Relaxed structures from a DFT study of Ru on Si's site at the 30° Shockley partial in Si (Fd-3m)

They can include metastable forms and reference structures, such as a clean host or a free molecule. Learned potentials proposed many of the starting structures, and made any amorphous part.

The defect in the dipole's cell (RuSi575), relaxed in r2SCAN:
576
Lattice="20.5541 -18.8822 0.9265 19.5229 18.8822 -0.7957 0 0 15.3992" pbc="T T T"
Si 11.993 9.031 -0.32
Si 27.567 9.824 -0.265
Si 16.501 5.888 -0.152
Si 25.383 6.669 -0.176
Si 25.363 9.019 -0.184
Si 14.233 9.811 -0.204
Si 14.258 12.179 -0.183
Si 16.552 3.531 -0.086
Si 23.227 3.529 -0.073
Si 23.173 5.882 -0.125
Si 18.726 6.667 -0.124
Si 18.707 9.023 -0.139
Si 20.931 9.806 -0.134
Si 20.939 12.162 -0.105
Si 23.159 12.948 -0.132
Si 16.501 12.953 -0.116
Si 23.193 15.304 -0.066
Si 21.019 2.74 -0.047
Si 16.558 15.312 -0.042
Si 18.801 16.106 -0.017
Si 12.38 -0.411 0.14
Si 18.917 -0.399 0.081
Si 14.552 0.389 0.067
Si 21.123 0.386 0.059
Si 12.422 -2.779 0.265
Si 25.755 -2.745 0.256
Si 28.088 -6.659 0.404
Si 10.288 -6.035 0.435
Si 10.284 -3.727 0.436
Si 30.333 -3.446 0.446
Si 30.324 -5.84 0.506
Si 8.048 -6.727 0.555
Si 5.877 -2.774 0.671
Si 32.6 -2.718 0.831
Si 5.951 -0.392 0.848
Si 3.786 0.409 0.94
Si 39.548 -0.408 1.066
Si 37.357 0.397 1.118
Si 4.063 2.764 1.162
Si 6.332 3.53 1.243
Si 32.817 -0.377 1.279
Si 6.377 5.894 1.318
Si 33.114 3.609 1.434
Si 33.133 5.947 1.48
Si 8.626 6.647 1.518
Si 28.7 6.718 1.61
Si 28.687 9.056 1.632
Si 10.876 9.839 1.579
Si 9.186 -0.624 1.717
Si 10.95 2.694 1.68
Si 30.906 2.873 1.652
Si 13.137 5.88 1.68
Si 26.506 5.895 1.736
Si 15.357 9.03 1.735
Si 13.174 3.516 1.761
Si 26.547 3.54 1.789
Si 19.843 5.88 1.811
Si 15.368 6.668 1.758
Si 22.06 6.664 1.8
Si 22.038 9.016 1.788
Si 17.59 9.809 1.783
Si 24.254 9.799 1.75
Si 24.254 12.148 1.775
Si 17.607 12.168 1.812
Si 19.837 12.952 1.829
Si 28.834 -0.379 1.932
Si 24.479 0.39 1.942
Si 17.681 2.743 1.862
Si 24.35 2.743 1.851
Si 19.898 3.526 1.868
Si 19.887 15.31 1.901
Si 22.112 16.106 1.884
Si 15.598 -0.4 2.041
Si 22.273 -0.402 1.977
Si 11.246 0.367 2.037
Si 17.804 0.391 2.003
Si 17.962 -16.116 2.095
Si 20.188 -15.32 2.078
Si 20.178 -3.536 2.113
Si 15.726 -2.754 2.128
Si 22.395 -2.753 2.118
Si 20.239 -12.963 2.15
Si 15.821 -12.157 2.204
Si 22.469 -12.179 2.167
Si 15.822 -9.808 2.229
Si 22.486 -9.819 2.196
Si 18.038 -9.026 2.192
Si 24.719 -9.04 2.244
Si 18.016 -6.673 2.179
Si 24.709 -6.678 2.222
Si 13.571 -5.906 2.242
Si 20.233 -5.89 2.169
Si 13.527 -3.553 2.192
Si 26.904 -3.526 2.218
Si 11.387 -9.065 2.348
Si 26.94 -5.889 2.301
Si 9.169 -2.884 2.328
Si 29.127 -2.702 2.298
Si 30.891 0.614 2.264
Si 29.201 -9.852 2.402
Si 11.375 -6.727 2.371
Si 31.452 -6.661 2.466
Si 6.942 -5.957 2.5
Si 6.961 -3.618 2.546
Si 33.701 -5.905 2.661
Si 33.748 -3.541 2.737
Si 7.255 0.365 2.697
Si 36.014 -2.774 2.818
Si 2.716 -0.407 2.858
Si 0.526 0.398 2.91
Si 36.288 -0.419 3.037
Si 34.123 0.382 3.127
Si 7.477 2.706 3.151
Si 34.198 2.763 3.307
Si 32.027 6.717 3.424
Si 9.748 3.433 3.536
Si 29.793 3.717 3.544
Si 9.753 5.824 3.477
Si 29.787 6.026 3.545
Si 11.994 9.029 3.533
Si 11.988 6.648 3.578
Si 14.232 9.813 3.649
Si 27.582 9.81 3.585
Si 14.318 2.737 3.729
Si 27.655 2.768 3.714
Si 16.495 5.883 3.7
Si 23.183 5.882 3.722
Si 18.722 6.665 3.728
Si 25.394 6.672 3.671
Si 18.706 9.023 3.711
Si 25.369 9.023 3.664
Si 20.931 9.807 3.716
Si 14.254 12.182 3.674
Si 20.945 12.164 3.743
Si 23.167 12.949 3.717
Si 16.496 12.954 3.74
Si 27.699 0.402 3.84
Si 21.028 2.741 3.801
Si 16.545 3.525 3.767
Si 23.236 3.527 3.776
Si 16.548 15.313 3.818
Si 23.215 15.308 3.78
Si 18.788 16.106 3.84
Si 18.957 -0.396 3.919
Si 25.528 -0.4 3.912
Si 14.441 0.386 3.949
Si 21.161 0.388 3.9
Si 21.274 -16.116 3.996
Si 16.882 -15.315 4.044
Si 23.517 -15.322 4.021
Si 19.057 -2.75 4.027
Si 12.227 -0.429 4.047
Si 16.917 -12.958 4.111
Si 23.575 -12.963 4.095
Si 19.136 -12.172 4.085
Si 19.145 -9.816 4.114
Si 21.369 -9.034 4.118
Si 21.351 -6.677 4.103
Si 16.903 -5.892 4.105
Si 23.576 -5.898 4.131
Si 16.849 -3.54 4.052
Si 23.526 -3.542 4.065
Si 12.415 -2.775 4.123
Si 25.746 -2.747 4.105
Si 25.818 -12.188 4.16
Si 12.508 -9.834 4.244
Si 25.844 -9.82 4.182
Si 14.713 -9.029 4.164
Si 14.693 -6.68 4.155
Si 28.084 -9.04 4.299
Si 28.093 -6.66 4.251
Si 10.245 -5.915 4.292
Si 30.331 -5.841 4.35
Si 10.225 -3.554 4.3
Si 30.345 -3.453 4.284
Si 8.046 -6.725 4.407
Si 5.918 -2.792 4.514
Si 6.13 -0.43 4.637
Si 32.63 -2.734 4.656
Si 3.921 0.391 4.745
Si 30.937 0.613 4.719
Si 32.988 -0.404 5.024
Si 39.493 -0.408 4.955
Si 37.302 0.396 5.019
Si 4.082 2.755 5.002
Si 6.345 3.519 5.076
Si 6.385 5.888 5.16
Si 33.133 3.613 5.253
Si 33.14 5.95 5.324
Si 30.933 2.864 5.374
Si 8.631 6.646 5.363
Si 10.875 9.842 5.429
Si 10.922 2.68 5.545
Si 13.127 5.87 5.535
Si 28.697 6.722 5.508
Si 28.688 9.058 5.505
Si 13.158 3.502 5.617
Si 26.543 3.546 5.64
Si 26.501 5.898 5.594
Si 15.361 6.66 5.609
Si 22.064 6.662 5.647
Si 15.355 9.024 5.585
Si 22.038 9.015 5.636
Si 17.589 9.805 5.633
Si 24.254 9.794 5.601
Si 24.25 12.143 5.63
Si 28.99 -0.359 5.693
Si 17.687 2.744 5.709
Si 24.346 2.744 5.71
Si 19.903 3.526 5.716
Si 19.847 5.881 5.658
Si 17.61 12.164 5.66
Si 19.84 12.952 5.676
Si 19.894 15.309 5.745
Si 22.122 16.107 5.725
Si 15.635 -0.4 5.847
Si 17.832 0.392 5.826
Si 24.445 0.391 5.833
Si 20.181 -15.318 5.935
Si 22.25 -0.402 5.855
Si 17.953 -16.116 5.955
Si 20.235 -12.961 6.003
Si 15.826 -12.154 6.05
Si 22.465 -12.174 6.02
Si 22.487 -9.814 6.047
Si 18.039 -9.025 6.044
Si 18.014 -6.673 6.033
Si 20.231 -5.891 6.022
Si 13.534 -3.556 6.041
Si 20.176 -3.537 5.965
Si 15.731 -2.754 5.969
Si 22.392 -2.755 5.971
Si 11.089 0.348 5.987
Si 15.823 -9.806 6.08
Si 24.721 -9.034 6.095
Si 24.716 -6.67 6.071
Si 13.576 -5.909 6.085
Si 26.95 -5.879 6.146
Si 26.919 -3.51 6.063
Si 29.155 -2.69 6.131
Si 11.388 -9.067 6.174
Si 11.379 -6.731 6.172
Si 29.202 -9.853 6.251
Si 31.446 -6.658 6.317
Si 9.143 -2.874 6.306
Si 6.936 -5.96 6.355
Si 6.943 -3.623 6.425
Si 33.692 -5.899 6.518
Si 33.731 -3.531 6.601
Si 35.994 -2.766 6.676
Si 2.775 -0.405 6.658
Si 0.581 0.398 6.723
Si 7.09 0.394 6.651
Si 36.159 -0.402 6.929
Si 9.141 -0.621 6.961
Si 33.956 0.421 7.032
Si 7.447 2.724 7.021
Si 34.159 2.783 7.164
Si 9.745 5.831 7.331
Si 32.029 6.717 7.271
Si 9.732 3.442 7.392
Si 29.851 3.545 7.379
Si 29.83 5.906 7.387
Si 11.983 6.652 7.43
Si 11.991 9.034 7.383
Si 27.568 9.824 7.436
Si 16.501 5.888 7.548
Si 25.386 6.666 7.527
Si 25.364 9.016 7.517
Si 14.232 9.811 7.497
Si 14.256 12.178 7.519
Si 27.846 0.416 7.634
Si 14.332 2.736 7.574
Si 27.661 2.761 7.556
Si 16.552 3.531 7.614
Si 23.231 3.528 7.629
Si 23.175 5.881 7.575
Si 18.726 6.667 7.576
Si 18.707 9.024 7.562
Si 20.931 9.806 7.566
Si 20.939 12.162 7.595
Si 23.159 12.948 7.568
Si 16.499 12.954 7.585
Si 23.193 15.304 7.635
Si 25.637 -0.396 7.731
Si 21.023 2.739 7.654
Si 16.556 15.313 7.659
Si 18.799 16.106 7.684
Si 21.288 -16.116 7.839
Si 12.38 -0.411 7.84
Si 18.922 -0.398 7.783
Si 14.552 0.389 7.767
Si 21.129 0.386 7.765
Si 16.861 -15.317 7.899
Si 23.528 -15.324 7.862
Si 23.581 -12.964 7.939
Si 19.131 -12.174 7.936
Si 16.841 -3.537 7.904
Si 23.534 -3.536 7.913
Si 19.049 -2.751 7.878
Si 16.909 -12.959 7.963
Si 25.823 -12.193 8.005
Si 19.146 -9.816 7.964
Si 25.845 -9.824 8.03
Si 14.707 -9.033 8.015
Si 21.37 -9.032 7.969
Si 14.683 -6.683 8.008
Si 21.356 -6.675 7.952
Si 16.894 -5.891 7.957
Si 23.582 -5.893 7.979
Si 12.422 -2.779 7.965
Si 25.76 -2.745 7.952
Si 12.493 -9.819 8.094
Si 28.084 -9.04 8.147
Si 28.089 -6.659 8.102
Si 10.288 -6.035 8.135
Si 10.284 -3.727 8.136
Si 30.329 -3.443 8.138
Si 30.324 -5.833 8.201
Si 8.048 -6.727 8.255
Si 5.877 -2.774 8.371
Si 32.6 -2.716 8.524
Si 5.951 -0.392 8.549
Si 3.786 0.409 8.641
Si 39.545 -0.408 8.77
Si 37.352 0.396 8.823
Si 4.063 2.764 8.863
Si 6.332 3.53 8.943
Si 32.823 -0.373 8.959
Si 6.377 5.896 9.018
Si 33.114 3.611 9.13
Si 33.134 5.949 9.178
Si 8.626 6.649 9.218
Si 30.908 2.874 9.349
Si 28.701 6.716 9.311
Si 28.688 9.054 9.332
Si 10.873 9.849 9.281
Si 9.185 -0.624 9.416
Si 10.95 2.694 9.38
Si 13.136 5.88 9.38
Si 26.509 5.888 9.441
Si 15.357 9.03 9.436
Si 24.254 9.798 9.45
Si 13.174 3.516 9.461
Si 26.557 3.531 9.495
Si 19.844 5.88 9.51
Si 15.368 6.668 9.458
Si 22.061 6.663 9.5
Si 22.038 9.016 9.487
Si 17.59 9.809 9.483
Si 24.254 12.147 9.475
Si 17.606 12.169 9.512
Si 19.836 12.953 9.529
Si 28.833 -0.372 9.648
Si 24.499 0.391 9.649
Si 17.682 2.743 9.562
Si 24.356 2.743 9.554
Si 19.899 3.525 9.567
Si 19.886 15.31 9.601
Si 22.112 16.106 9.583
Si 15.598 -0.401 9.741
Si 22.288 -0.4 9.683
Si 11.246 0.367 9.736
Si 17.804 0.39 9.703
Si 17.962 -16.116 9.795
Si 20.188 -15.32 9.778
Si 20.178 -3.535 9.811
Si 15.726 -2.754 9.827
Si 22.395 -2.753 9.816
Si 20.239 -12.963 9.85
Si 15.822 -12.157 9.904
Si 22.469 -12.179 9.867
Si 15.822 -9.808 9.929
Si 22.487 -9.819 9.896
Si 18.038 -9.026 9.892
Si 24.72 -9.039 9.943
Si 18.017 -6.673 9.879
Si 24.71 -6.677 9.921
Si 13.571 -5.906 9.942
Si 20.234 -5.89 9.869
Si 13.527 -3.553 9.892
Si 26.906 -3.524 9.918
Si 30.902 0.61 9.937
Si 11.388 -9.066 10.048
Si 26.94 -5.887 9.999
Si 9.169 -2.884 10.027
Si 29.129 -2.695 9.989
Si 29.2 -9.849 10.102
Si 11.376 -6.727 10.071
Si 31.445 -6.645 10.167
Si 6.943 -5.957 10.2
Si 6.961 -3.618 10.246
Si 33.697 -5.901 10.361
Si 33.739 -3.537 10.437
Si 7.256 0.365 10.397
Si 36.008 -2.773 10.518
Si 2.715 -0.407 10.559
Si 0.524 0.399 10.612
Si 36.274 -0.419 10.742
Si 34.104 0.387 10.825
Si 7.477 2.706 10.85
Si 34.196 2.765 11.005
Si 32.028 6.716 11.124
Si 9.748 3.433 11.236
Si 29.789 3.713 11.242
Si 9.753 5.825 11.176
Si 29.789 6.022 11.245
Si 11.992 9.032 11.231
Si 11.988 6.65 11.277
Si 14.231 9.815 11.349
Si 27.582 9.809 11.284
Si 14.319 2.736 11.427
Si 27.662 2.745 11.426
Si 16.495 5.883 11.399
Si 23.184 5.881 11.422
Si 18.722 6.665 11.427
Si 25.395 6.672 11.37
Si 18.706 9.023 11.41
Si 25.369 9.022 11.364
Si 20.931 9.807 11.415
Si 14.251 12.184 11.373
Si 20.945 12.164 11.442
Si 23.168 12.95 11.416
Si 16.494 12.955 11.44
Si 21.029 2.741 11.5
Si 16.545 3.525 11.466
Si 23.237 3.527 11.475
Si 16.545 15.315 11.517
Si 23.215 15.308 11.479
Si 18.786 16.106 11.54
Si 18.958 -0.397 11.618
Si 25.563 -0.394 11.626
Si 14.44 0.386 11.648
Si 21.163 0.388 11.598
Si 27.772 0.357 11.628
Si 21.274 -16.115 11.696
Si 16.88 -15.315 11.744
Si 23.517 -15.321 11.721
Si 19.057 -2.75 11.726
Si 12.227 -0.429 11.746
Si 16.916 -12.959 11.811
Si 23.575 -12.962 11.795
Si 19.136 -12.172 11.784
Si 19.145 -9.816 11.813
Si 21.369 -9.033 11.817
Si 21.351 -6.677 11.802
Si 16.904 -5.892 11.804
Si 23.577 -5.896 11.83
Si 16.849 -3.54 11.752
Si 23.523 -3.54 11.762
Si 12.416 -2.775 11.822
Si 25.741 -2.743 11.801
Si 25.818 -12.186 11.86
Si 12.509 -9.835 11.944
Si 25.844 -9.818 11.882
Si 14.713 -9.029 11.864
Si 14.693 -6.68 11.855
Si 28.084 -9.036 12
Si 28.09 -6.655 11.951
Si 10.245 -5.915 11.992
Si 10.225 -3.554 11.999
Si 30.335 -3.41 11.981
Si 8.046 -6.726 12.107
Si 30.322 -5.819 12.056
Si 5.918 -2.792 12.213
Si 6.131 -0.43 12.336
Si 32.625 -2.723 12.358
Si 3.923 0.391 12.444
Si 30.894 0.607 12.412
Si 32.962 -0.39 12.731
Si 39.488 -0.408 12.656
Si 37.293 0.396 12.721
Si 4.082 2.756 12.702
Si 6.346 3.52 12.776
Si 6.385 5.889 12.859
Si 33.129 3.604 12.953
Si 33.135 5.945 13.025
Si 30.92 2.861 13.078
Si 8.631 6.647 13.062
Si 10.874 9.846 13.128
Si 10.923 2.68 13.244
Si 13.127 5.869 13.232
Si 28.697 6.719 13.207
Si 28.688 9.056 13.205
Si 13.159 3.501 13.315
Si 26.542 3.544 13.335
Si 26.5 5.897 13.294
Si 15.362 6.66 13.308
Si 22.063 6.663 13.346
Si 15.356 9.024 13.283
Si 22.038 9.015 13.335
Si 17.589 9.805 13.332
Si 24.253 9.795 13.299
Si 24.25 12.144 13.329
Ru 29.013 -0.378 13.443
Si 17.686 2.744 13.408
Si 24.345 2.744 13.41
Si 19.902 3.527 13.414
Si 19.846 5.881 13.357
Si 17.61 12.164 13.358
Si 19.84 12.951 13.375
Si 19.894 15.309 13.443
Si 22.122 16.107 13.423
Si 15.633 -0.401 13.546
Si 17.83 0.392 13.523
Si 24.449 0.39 13.529
Si 20.18 -15.319 13.635
Si 22.251 -0.402 13.552
Si 17.951 -16.116 13.654
Si 20.235 -12.961 13.703
Si 15.823 -12.158 13.75
Si 22.465 -12.173 13.72
Si 22.487 -9.814 13.746
Si 18.037 -9.027 13.743
Si 18.014 -6.673 13.732
Si 20.231 -5.891 13.721
Si 13.534 -3.557 13.74
Si 20.176 -3.537 13.664
Si 15.731 -2.755 13.669
Si 22.392 -2.754 13.67
Si 11.09 0.348 13.686
Si 15.821 -9.809 13.779
Si 24.721 -9.033 13.795
Si 24.713 -6.668 13.77
Si 13.576 -5.909 13.784
Si 26.949 -5.878 13.848
Si 26.896 -3.504 13.757
Si 29.128 -2.668 13.848
Si 29.202 -9.851 13.95
Si 11.388 -9.069 13.873
Si 11.379 -6.732 13.872
Si 31.443 -6.65 14.015
Si 9.143 -2.874 14.005
Si 6.936 -5.96 14.054
Si 6.943 -3.623 14.124
Si 33.69 -5.894 14.217
Si 33.728 -3.526 14.3
Si 35.992 -2.764 14.377
Si 2.776 -0.405 14.355
Si 0.582 0.398 14.42
Si 7.091 0.394 14.35
Si 36.147 -0.4 14.631
Si 9.141 -0.621 14.661
Si 33.938 0.422 14.74
Si 7.448 2.724 14.72
Si 34.155 2.783 14.866
Si 9.746 5.83 15.03
Si 32.028 6.715 14.972
Si 9.732 3.442 15.092
Si 29.848 3.543 15.082
Si 29.829 5.905 15.089
Si 11.985 6.65 15.127
Si 27.657 2.765 15.25
Si 27.856 0.412 15.302
Si 14.332 2.736 15.273
Si 25.633 -0.398 15.427
Si 21.288 -16.116 15.538
Si 16.859 -15.318 15.599
Si 23.528 -15.324 15.561
Si 23.581 -12.964 15.638
Si 19.13 -12.174 15.636
Si 16.841 -3.537 15.604
Si 23.53 -3.536 15.613
Si 19.049 -2.751 15.578
Si 16.907 -12.96 15.662
Si 25.823 -12.193 15.704
Si 19.145 -9.817 15.663
Si 25.845 -9.824 15.729
Si 14.707 -9.034 15.714
Si 21.369 -9.033 15.668
Si 14.683 -6.684 15.708
Si 21.355 -6.675 15.652
Si 16.894 -5.892 15.656
Si 23.581 -5.893 15.68
Si 12.493 -9.821 15.794
Si 28.084 -9.041 15.847
